Computed values

PBE0-D3(BJ)//ωB97X-D3(BJ) gives the gas-phase dissociative electron attachment e⁻ + Zr(vinyl)(NMe2)3 → Zr(NMe2)3 + C2H3⁻ (remark: not checked against measurements) a 0 K thermochemical threshold energy of 2.93 eV.

CCSD(T)//ωB97X-D3(BJ) gives the gas-phase dissociative electron attachment e⁻ + B(CH2SiMe3)Cl2 → BCl2⁻ + CH2SiMe3 (remark: not checked against measurements) a 0 K thermochemical threshold energy of 3.20 eV.

r²SCAN-D4//ωB97X-D3(BJ) predicts that the gas-phase dissociative ionization e⁻ + TiH(vinyl)3 → TiH(vinyl)2 + C2H3⁺ + 2 e⁻ (remark: not checked against measurements) has a 0 K thermochemical threshold energy of 11.53 eV.

ωB97M-V//ωB97X-D3(BJ) gives the gas-phase ion-pair formation e⁻ + GaMe2(iPr-amd) → GaMe(iPr-amd)⁺ + CH3⁻ + e⁻ (iPr-amd: N,N'-diisopropylacetamidinato) (remark: not checked against measurements) a 0 K thermochemical threshold energy of 8.27 eV.

r²SCAN-D4//ωB97X-D3(BJ) predicts that the gas-phase ion-pair formation e⁻ + Cu(acac)(NMe3) → Cu(NMe3)⁺ + acac⁻ + e⁻ (acac: acetylacetonato) (remark: not checked against measurements) has a 0 K thermochemical threshold energy of 7.18 eV.

ωB97M-V//ωB97X-D3(BJ) gives the gas-phase ion-pair formation e⁻ + Pt(CO)3(PMe3) → Pt(CO)3⁻ + PMe3⁺ + e⁻ (remark: not checked against measurements) a 0 K thermochemical threshold energy of 7.87 eV.

CCSD(T)//ωB97X-D3(BJ) predicts that the gas-phase dissociative electron attachment e⁻ + AlMe2(dmae) → AlMe2⁻ + dmae (dmae: 2-dimethylaminoethoxo) (remark: not checked against measurements) has a 0 K thermochemical threshold energy of 5.06 eV.

CCSD(T)//ωB97X-D3(BJ) gives the gas-phase dissociative ionization e⁻ + GaMe2(iBu) → GaMe(iBu) + CH3⁺ + 2 e⁻ (remark: not checked against measurements) a 0 K thermochemical threshold energy of 13.07 eV.

CCSD(T)//ωB97X-D3(BJ) gives the gas-phase dissociative ionization e⁻ + SbH2(NEt2) → SbH2 + NEt2⁺ (rearranged) + 2 e⁻ (remark: not checked against measurements) a 0 K thermochemical threshold energy of 7.15 eV.

CCSD(T)//ωB97X-D3(BJ) gives the gas-phase dissociative electron attachment e⁻ + Ti(OMe)4 → Ti(OMe)3⁻ + OCH3 (remark: not checked against measurements) a 0 K thermochemical threshold energy of 4.04 eV.

CCSD(T)//ωB97X-D3(BJ) gives the gas-phase dissociative ionization e⁻ + AlMe(NMe2)2 → AlMe(NMe2) + NMe2⁺ (rearranged) + 2 e⁻ (remark: not checked against measurements) a 0 K thermochemical threshold energy of 9.72 eV.

r²SCAN-D4//ωB97X-D3(BJ) gives the gas-phase dissociative ionization e⁻ + SeCl(OtBu) → SeCl⁺ + OtBu + 2 e⁻ (remark: not checked against measurements) a 0 K thermochemical threshold energy of 11.52 eV.